When an Ir dopant on a Mo site in CGa₂Mo₂ (P6₃/mmc, #194) (1 in every 16 substituted) is calculated with HSE06, the density of states within about 0.4 eV of the Fermi energy is 0.305 states/eV per atom.

When a Re dopant on a W site (next to 4 Mo and 4 W) in MoNbW₂ (F4̄3m, #216) (1 in every 16 substituted) is calculated with HSE06, the density of states within about 0.4 eV of the Fermi energy is 0.366 states/eV per atom.

We ran HSE12 on Al₄CuNi₃ (Pmmm, #47) and found that its density of states within about 0.4 eV of the Fermi energy is 0.226 states/eV per atom.

When an Ir dopant on a Nb site in L12 NbRu₃ (1 in every 8 substituted) is calculated with AM05, the density of states within about 0.4 eV of the Fermi energy is 1.069 states/eV per atom.